{"formula": "face-centred cubic Cu(111) contact with a 4-atomic-layer hexagonal close-packed Ru(0001) interlayer", "case": "stacking sequence from the bottom, 13:12:13 surface-cell match, coherency strain at most 1.8%, relative azimuthal rotation of close-packed rows between neighbours 16° then 16°, untwinned leads of identical orientation", "xc": "r2SCAN", "remark": "an idealized interface", "net Bader charge per unit area of the lower Cu [e/nm²]": 0.3, "net Bader charge of the Ru normalized to interface area [e/nm²]": -0.5, "electrons lost per unit area by the upper Cu (Bader analysis, negative if gained) [e/nm²]": 0.3}